PdPt3Se8 (space group R-3) | DFT (r2SCAN) | longitudinal speed of sound in a polycrystal 4.043 km/s | transverse speed of sound in a polycrystal 1.790 km/s | elastic Debye temperature 222.4 K
Ge3AsP2 (space group C2/m, monoclinic), two-dimensional crystal, 2-layer stack | sX-LDA | calculated band gap 1.39 eV